First-principles data

Crystal	Space group	System	Theory	Result	measured
Sr3CaBr8	I4/mmm	-	SevenNet-0 (machine-learned potential)	lowest zone-center optical phonon frequency (negative if imaginary) 26.63 cm^-1	-
SrPt4O8	R-3m	-	r2SCAN	lowest zone-center optical phonon frequency (negative if imaginary) -351.0 cm^-1	-
InGa4P5	R3m	-	r2SCAN	lowest zone-center optical phonon frequency (negative if imaginary) 49.94 cm^-1; directionally averaged lattice thermal conductivity κ_L at 300 K 42.39 W/(m K); in-plane (⊥ c) lattice thermal conductivity at 300 K 49.17 W/(m K); isotropic average of the lattice thermal conductivity tensor at 300 K in the absence of isotopic disorder 44.62 W/(m K)	-
aluminum diboride	P6/mmm	-	PET-OMat-S (machine-learned potential)	lowest zone-center optical phonon frequency (negative if imaginary) 292.6 cm^-1	-
CdZn3Se2Te2	Cm	+1.2% biaxial strain in the (001) plane	PET-MAD-S 1.6+D3(BJ) (machine-learned potential)	lowest zone-center optical phonon frequency (negative if imaginary) 38.84 cm^-1	-
carbon subsulfide	Cmce	at 2 GPa	optPBE-vdW	lowest zone-center optical phonon frequency (negative if imaginary) 37.61 cm^-1	-
In2Ga2N3Sb	R3m	at 4 GPa	PBEsol	lowest zone-center optical phonon frequency (negative if imaginary) 28.31 cm^-1	-
MgRh5	P-62m	-	r2SCAN	lowest zone-center optical phonon frequency (negative if imaginary) 129.7 cm^-1	-
NaAlSe2	C2/c	-	HSE06	lowest zone-center optical phonon frequency (negative if imaginary) 58.31 cm^-1	-
In2PBi	I-42d	on the lattice of In2AsBi	PBEsol	lowest zone-center optical phonon frequency (negative if imaginary) 36.59 cm^-1	-
Cs2MgH4	I4/mmm	+1.6% uniaxial strain along [100]	SevenNet-l3i5+D3(BJ) (machine-learned potential)	lowest zone-center optical phonon frequency (negative if imaginary) -253.5 cm^-1	-
Ga3AlNAs3	Amm2	-	r2SCAN	lowest zone-center optical phonon frequency (negative if imaginary) 54.19 cm^-1	-
TiRh2NiB	P4/mmm	-	HSE06	lowest zone-center optical phonon frequency (negative if imaginary) 110.1 cm^-1	-
MgBeZnSe3	P3m1	+3.6% shear strain between [1-100] and [0001]	r2SCAN	lowest zone-center optical phonon frequency (negative if imaginary) 46.23 cm^-1; ⟨ε_∞⟩ 5.351; long-wavelength index of refraction (isotropic average) 2.313	-
SrPd2As2	I4/mmm	-	r2SCAN	lowest zone-center optical phonon frequency (negative if imaginary) 32.04 cm^-1	-
AlB2-type VB2	P6/mmm	+3% uniaxial strain along [0001], other dimensions held	PBEsol	lowest zone-center optical phonon frequency (negative if imaginary) 460.8 cm^-1	-
La3Y3Bi3Te2Se	Cm	at 4 GPa	PET-MAD-S 1.6 (machine-learned potential)	lowest zone-center optical phonon frequency (negative if imaginary) 40.24 cm^-1	-
Mg5ZnO6	P-6m2	-	PBEsol	lowest zone-center optical phonon frequency (negative if imaginary) 117.5 cm^-1; directionally averaged lattice thermal conductivity κ_L at 300 K 29.11 W/(m K); in-plane (⊥ c) lattice thermal conductivity at 300 K 28.10 W/(m K); κ_L along the c axis at 300 K 31.14 W/(m K); isotropic average of the lattice thermal conductivity tensor at 300 K in the absence of isotopic disorder 30.30 W/(m K)	-
Y3InN	Pm-3m	-	LDA	lowest zone-center optical phonon frequency (negative if imaginary) 116.1 cm^-1	-
K2Li2SeTe	P4mm	+2.4% uniaxial strain along [110], other dimensions held	PBEsol	lowest zone-center optical phonon frequency (negative if imaginary) 77.89 cm^-1; ⟨ε_∞⟩ 4.372; long-wavelength index of refraction (isotropic average) 2.091	-
MgCd2Zn2S5	Imm2	+0.5% biaxial strain in the (001) plane	PBEsol	lowest zone-center optical phonon frequency (negative if imaginary) 43.62 cm^-1	-
CdSnTeO6	P312	-	PBEsol	lowest zone-center optical phonon frequency (negative if imaginary) 104.1 cm^-1; ⟨ε_∞⟩ 4.349; long-wavelength index of refraction (isotropic average) 2.086; refractive index difference n_e − n_o -0.152	-
MoO3	P63	-	r2SCAN	lowest zone-center optical phonon frequency (negative if imaginary) 155.4 cm^-1; ⟨ε_∞⟩ 5.641; long-wavelength index of refraction (isotropic average) 2.375	MoO3 (Pnma): electronic permittivity = 5.7, refractive index = 2.3
Zn4Hg2Se4TeS	Cm	-	r2SCAN	lowest zone-center optical phonon frequency (negative if imaginary) 16.31 cm^-1	-